| formula | system | method | remark | mean ICOHP of the intact Cu–Cu back bonds before modification, for surface Cu bonded to 1 F of the added atoms [eV] | bond-averaged ICOHP for intact back bonds from surface Cu with 1 added F to neighboring Cu, after modification [eV] |
|---|---|---|---|---|---|
| initially bare Cu(111), after adsorbing 4.6 F per nm² | 0.66 nm² cell | r2SCAN+rVV10 | from a provisional projection | -0.86 | -0.79 |